DFT results

KTaO3 (perovskite, 8 f.u. cell, 2 Nb in place of Ta) (one SQS supercell, lattice and ions fully relaxed) was studied in PBEsol (remark: not checked against measurements), where its ΔEf w.r.t. 0.75 KTaO3 + 0.25 KNbO3 (both perovskite) equals 5.0 meV per formula unit.